With r²SCAN+rVV10, we obtain for Ta(NtBu)(NEt2)3 adsorbed on bare W(110) (coverage 0.67 per nm², intact) a largest Δr(C–H) upon adsorption of 0.028 Å.
Calculations on Zr(NEtMe)4 adsorbed on bare monoclinic ZrO2(-111) (coverage 0.75 per nm², intact) with r²SCAN+rVV10 yield a largest Δr(C–H) upon adsorption of 0.014 Å.
Calculations on Hf(OiPr)4 adsorbed on Ru(0001), with a quarter layer of O in hcp hollows (2×2) (coverage 0.57 per nm², intact) with r²SCAN+rVV10 yield a largest Δr(C–H) upon adsorption of 0.027 Å.
With r²SCAN+rVV10, we obtain for SiMe3(NHSiMe3) adsorbed on bare RuO2(110) (coverage 0.85 per nm², intact) (remark: the slab's magnetism is unchecked; the slab's magnetism is probably much exaggerated) a largest Δr(C–H) upon adsorption of 0.015 Å.